Rb₂CuP (Cmcm, No. 63), gap: HSE06, wavelength: 589, thickness: 500; r2SCAN+rVV10 with independent particles and HSE06's gap, where absorption reaches 1 per μm; E(α = 1 μm⁻¹): 2.39 eV